NiCoC2O6 (R-3)
functional: PET-OMat-S (machine-learned potential)
G_Hill: 65.68 GPa
Young's modulus (Voigt–Reuss–Hill average): 167.0 GPa
elastic stiffness coefficient c11: 265.6 GPa
elastic stiffness coefficient c12: 88.97 GPa
elastic stiffness coefficient c13: 67.64 GPa
elastic stiffness coefficient c33: 158.2 GPa